Computed values

When ordered Sn0.75Ge0.25Te (P3m1, no. 156) is calculated with HSE06 (remark: doubtful: it includes the strain energy of another functional's geometry), the enthalpy of mixing ΔH_mix from the P3m1 end members GeTe and SnTe is 5.005 meV/atom.
We ran HSE06 on ordered Sn0.25Ge0.75Te (P3m1, no. 156) (remark: doubtful: it includes the strain energy of another functional's geometry) and found that its enthalpy of mixing ΔH_mix from the P3m1 end members GeTe and SnTe is 6.133 meV/atom.